First-principles data

Formula & Space group & Method & Average In-site bond length (6 nearest neighbors) [angstrom] \\
\hline
ordered Ga₀.₂₅In₀.₇₅N & C2/m & r²SCAN & 2.310 \\